Simulation summary

rev-vdW-DF2 predicts that one Ge dopant at a first-layer Ru lattice site of the Ru(10-10) slab has a vertical position of Ge above the clean surface's outermost atoms of 0.07 Å, a distance of Ge from the ideal lattice position of 0.07 Å, a nearest Ge–Ru separation of 2.63 Å, a Ge Bader charge of 0.09 e and a maximum atomic displacement d_max in the host of 0.08 Å.

rev-vdW-DF2 predicts that substitutional Ge at the Co site 4.3 Å below the Co/Si-terminated CoSi(100) surface has a vertical position of Ge above the clean surface's outermost atoms of -4.31 Å, a distance of Ge from the ideal lattice position of 0.05 Å, a nearest Ge–Si separation of 2.51 Å, a nearest Ge–Co separation of 2.54 Å, a Ge Bader charge of 0.02 e and a maximum atomic displacement d_max in the host of 0.26 Å.

rev-vdW-DF2 gives Ge substituting for one Rh atom at a depth of 2.2 Å in Rh(111) a vertical position of Ge above the clean surface's outermost atoms of -2.14 Å, a distance of Ge from the ideal lattice position of 0.01 Å, a nearest Ge–Rh separation of 2.63 Å, a Ge Bader charge of 0.58 e and a maximum atomic displacement d_max in the host of 0.02 Å.

rev-vdW-DF2 gives substitutional Ge at the Si site 2.6 Å below the Si-terminated (011) surface of MnP-type RhSi (indexed with b < a < c) a vertical position of Ge above the clean surface's outermost atoms of -2.49 Å, a distance of Ge from the ideal lattice position of 0.06 Å, a nearest Ge–Rh separation of 2.44 Å, a nearest Ge–Si separation of 2.72 Å, a Ge Bader charge of 0.49 e and a maximum atomic displacement d_max in the host of 0.18 Å.

rev-vdW-DF2 gives Ge in place of one Si atom in the top plane of the Ni/Si-terminated NiSi(111) surface (axes b < a < c) a vertical position of Ge above the clean surface's outermost atoms of 0.28 Å, a distance of Ge from the ideal lattice position of 0.30 Å, a nearest Ge–Ni separation of 2.42 Å, a nearest Ge–Si separation of 2.65 Å, a Ge Bader charge of 0.19 e and a maximum atomic displacement d_max in the host of 0.05 Å.

rev-vdW-DF2 predicts that substitutional Ge on one Si site 4.4 Å below the Si-terminated C54-TiSi2(111) surface (a < b < c setting) (remark: the clean surface is partly reconstructed) has a vertical position of Ge above the clean surface's outermost atoms of -4.38 Å, a distance of Ge from the ideal lattice position of 0.01 Å, a nearest Ge–Si separation of 2.50 Å, a nearest Ge–Ti separation of 2.56 Å, a Ge Bader charge of -0.59 e and a maximum atomic displacement d_max in the host of 0.06 Å.

rev-vdW-DF2 gives Ge substituting for one Mo atom at a depth of 4.4 Å in Mo(110) a vertical position of Ge above the clean surface's outermost atoms of -4.42 Å, a distance of Ge from the ideal lattice position of 0.05 Å, a nearest Ge–Mo separation of 2.72 Å, a Ge Bader charge of -0.44 e and a maximum atomic displacement d_max in the host of 0.05 Å.

rev-vdW-DF2 gives ferromagnetic Ni(100) with one Ni atom at a depth of 1.7 Å replaced by Ge a vertical position of Ge above the clean surface's outermost atoms of -1.66 Å, a distance of Ge from the ideal lattice position of 0.03 Å, a nearest Ge–Ni separation of 2.45 Å, a Ge Bader charge of 0.30 e, a change in the slab's magnetic moment of -2.8 μB and a maximum atomic displacement d_max in the host of 0.06 Å.